Calculated properties

With DFT (LDA), we obtain for VZrTi₂Ge₂ (P-4m2, No. 115) (remark: doubtful: it includes the strain energy of another functional's geometry) an energy of mixing from TiVGe and TiZrGe in the P4/nmm structure of 33.48 meV/atom.